Calculated properties

## gas-phase dissociative ionization e⁻ + InHEt → InH⁺ + C2H5 + 2 e⁻
CCSD(T)//ωB97X-D3(BJ) results
remark: not checked against measurements
minimum energy thermochemically required for the reaction at 0 K: 8.91 eV

## gas-phase dissociative ionization e⁻ + MoCl(NCMe)2 → Mo(NCMe)2 + Cl⁺ + 2 e⁻, NCMe: acetonitrile
r²SCAN-D4//ωB97X-D3(BJ) results
remark: not checked against measurements; an electronic state is unsure
minimum energy thermochemically required for the reaction at 0 K: 17.49 eV

## gas-phase dissociative ionization e⁻ + GaMe2(PH3) → GaMe2 + PH3⁺ + 2 e⁻
r²SCAN-D4//ωB97X-D3(BJ) results
remark: not checked against measurements
minimum energy thermochemically required for the reaction at 0 K: 10.07 eV

## polar dissociation of an isolated GeCl$_{2}$(CO) molecule to GeCl$_{2}$⁻ and CO⁺ by electron impact
r²SCAN-D4//ωB97X-D3(BJ) results
remark: not checked against measurements
minimum energy thermochemically required for the reaction at 0 K: 12.45 eV